Simulation summary

| Formula | Symmetry | Case | Method | Remark | Highest zone-center phonon [cm⁻¹] |
|---|---|---|---|---|---|
| ZnO | P63mc | -0.5% biaxial strain in the (11-20) plane | PET-MAD-S 1.6 (machine-learned potential) | without LO-TO splitting | 561 |